Computed values

Cs₂(ClO₄)₂·H₂O (#1) by r2SCAN+rVV10 => formation energy from the elements -0.84 eV atom⁻¹
Mo₃Si₂Ti₃ (#155) by PBE => formation energy from the elements -0.48 eV atom⁻¹
B₄Co₄Y (#137) by r²SCAN => formation energy from the elements -0.42 eV atom⁻¹
CsPbF3 (R-3c) by r2SCAN+rVV10 => formation energy from the elements -2.73 eV atom⁻¹
CaP₂Se₆Sr (#4) by HSEsol => formation energy from the elements -1.07 eV atom⁻¹
GeMn₂Zn (#139) by r²SCAN => formation energy from the elements -0.12 eV atom⁻¹
Mg2C3 (C2/m) by r²SCAN => formation energy from the elements 0.11 eV atom⁻¹; vs lab value: Mg2C3 (Pnnm): formation enthalpy = 79.5 kJ/mol (298 K)
B₃Ta₅ (#140) by PBE => formation energy from the elements -0.53 eV atom⁻¹
HfBrCl (P21/m) by HSEsol => formation energy from the elements -1.49 eV atom⁻¹
Ba₈PPd (#12), spin-paired calculation by r²SCAN => formation energy from the elements -0.35 eV atom⁻¹
Mo8P5 (Pm) by PBE => formation energy from the elements -0.51 eV atom⁻¹
KNi₂Te₃ (#166) by PBE => formation energy from the elements -0.38 eV atom⁻¹
AlCs₂F₇ (#123) by r²SCAN => formation energy from the elements -2.82 eV atom⁻¹
ClMoS (#216) by r2SCAN+rVV10 => formation energy from the elements -1.14 eV atom⁻¹
BO₂SeY (#36) by PBE => formation energy from the elements -2.48 eV atom⁻¹
BeF₆K₂Mg (#225) by PBE => formation energy from the elements -3.05 eV atom⁻¹
Bi₂EuMn (#139) by r²SCAN => formation energy from the elements -0.58 eV atom⁻¹
BeRh₂Sc (#225) by r²SCAN => formation energy from the elements -0.74 eV atom⁻¹
Mn3Co4Ge (Im-3m) by r²SCAN => formation energy from the elements -0.18 eV atom⁻¹
Br₆Ni₂Y (#162) by r2SCAN+rVV10 => formation energy from the elements -1.18 eV atom⁻¹
LiGaGe (F-43m) by PBE => formation energy from the elements -0.28 eV atom⁻¹
CrF₅NaRb₂ (#123) by r²SCAN => formation energy from the elements -2.89 eV atom⁻¹
AgAuI₆Rb₂ (#12) by r2SCAN+rVV10 => formation energy from the elements -0.78 eV atom⁻¹
lanthanum metaborate (#66) by PBE => formation energy from the elements -2.69 eV atom⁻¹